1. isolated slab of 6 cation layers cleaved from bulk rutile TiO2 (P42/mnm) along the (100) plane, 2×2 in-plane cell, uptake of 5 H2O per face per 54 Å²: r2SCAN on r2SCAN+rVV10 geometries (remark: not checked against measurements; these methods wrongly put other TiO2 phases below rutile) total energy minus the energies of bulk rutile (P42/mnm) and isolated H2O at 0 K -135.9 meV per cation